Calculated properties

porous OSG (SiCOH) with CH3/Si = 2/3 (Si27C18O45H54 cell), one Ne atom, at rest in the lowest-energy site of one cell, centered 2.82 Å from the nearest atom of the pristine glass, shortest contact Ne–H 2.83 Å | r²SCAN+rVV10 (remark: the glass is a bond-switching model) | harmonic wavenumber ν̃ of the highest-frequency guest mode in a rigid glass matrix: 70 cm⁻¹ | harmonic wavenumber ν̃ of the 2nd highest guest mode in a rigid glass matrix: 60 cm⁻¹ | 3rd highest harmonic frequency of the guest (host atoms fixed): 30 cm⁻¹
Si4O5N2 in the amorphous state, one HF molecule, at the transition state in the bottleneck of one simulation cell, centered 1.86 Å from the nearest atom of the unperturbed glass, shortest contact H···O 1.43 Å | r²SCAN+rVV10 (remark: a learned potential made the glass; for the intact gas, which may also react with the glass; the gas reacts beyond the saddle) | harmonic wavenumber ν̃ of the highest-frequency guest mode in a rigid glass matrix: 3070 cm⁻¹ | harmonic wavenumber ν̃ of the 2nd highest guest mode in a rigid glass matrix: 1000 cm⁻¹ | 3rd highest harmonic frequency of the guest (host atoms fixed): 790 cm⁻¹ | rigid-host harmonic frequency ω of guest mode 4 (in descending order of frequency): 380 cm⁻¹ | rigid-host harmonic frequency ω of guest mode 5 (in descending order of frequency): 190 cm⁻¹
bond-switching model of amorphous SiO2 at normal density, one H2O molecule, transition state with closest guest–host pair H···O at 1.80 Å, in one cell's bottleneck, bounded by a ring of 7 Si plus 7 O and centred 2.33 Å from the nearest atom of the glass without the guest | r²SCAN+rVV10 (remark: the glass is a bond-switching model) | harmonic wavenumber ν̃ of the highest-frequency guest mode in a rigid glass matrix: 3820 cm⁻¹ | harmonic wavenumber ν̃ of the 2nd highest guest mode in a rigid glass matrix: 3700 cm⁻¹ | 3rd highest harmonic frequency of the guest (host atoms fixed): 1630 cm⁻¹ | rigid-host harmonic frequency ω of guest mode 4 (in descending order of frequency): 600 cm⁻¹ | rigid-host harmonic frequency ω of guest mode 5 (in descending order of frequency): 410 cm⁻¹ | rigid-host harmonic frequency ω of guest mode 6 (in descending order of frequency): 310 cm⁻¹